Computed values

The H_i-Cl_O complex in monoclinic O2Zr (charge +1, spin 1/2, on the O site with 3 Zr at a mean 2.09 Å, about C1 symmetry, nucleus: Zr with 6 O at 2.11 to 2.27 Å and 1 Cl at 2.44 Å, with the most spin) was studied in r2SCAN on HSE06 geometries (remark: this charge is never the stable one), where its net spin on the atom (in its Voronoi cell) equals 0.397 electrons.